- Co4CuAg (space group P4/mmm), m/n superlattice, m = 1, n = 1: OFR2 net magnetic moment μ 1.09 μ_B/atom